Calculated properties

Y3In2N5 (Immm) | PBEsol | ΔEf: -1.02 eV/atom
Ruddlesden-Popper Cd2Rb3Cl7 | vdW-DF3-opt1 (remark: doubtful: it includes the strain energy of another functional's geometry) | ΔEf: -1.73 eV/atom
Ba2OHI (C2/m, monoclinic) | MACE-MPA-0 (machine-learned potential) | ΔEf: -1.88 eV/atom
SnCuAu4Mg2 (R-3m, rhombohedral) | PBEsol | ΔEf: -0.34 eV/atom